When Ta on Ge's site in diamond-cubic Ge in Fd-3m (charge -1, 2 unpaired electrons) is calculated with DFT (PBEsol) (remark: from a small supercell, whose images affect the defect strongly; the host's gap nearly or wholly closes in this functional; sensitive to a small gap between the defect's levels), the stretching force constant between Ta and Ge (the 4 nearest Ge) is 9.8 eV/Å².